DFT results

Fe_Mo+V_Te defect complex in free-standing 2H-MoTe2 single layer was studied in dielectric-dependent range-separated hybrid r2SCAN (remark: a charge is only barely stable), where its equilibrium charge state at midgap equals 0.00 e, its most positive stable charge state equals 1 e and its most negative stable charge state equals -2 e.
a neighbouring pair of Cl_S substitutions in the same S sublayer of a free-standing 2H-MoS2 monolayer was studied in r2SCAN+rVV10, where its equilibrium charge state at midgap equals 1 e.
Within dielectric-dependent range-separated hybrid r2SCAN, W-site Lu in free-standing 2H-WSe2 single layer (remark: a further charge may be stable) is found to have an equilibrium charge state at midgap of -1 e, a most positive stable charge state of 1 e and a most negative stable charge state of -2 e.
Within DFT-HSE06, Si adatom on freestanding monolayer 1T-HfS2 is found to have an equilibrium charge state at midgap of 2 e, a most positive stable charge state of 2 e and a most negative stable charge state of 0.00 e.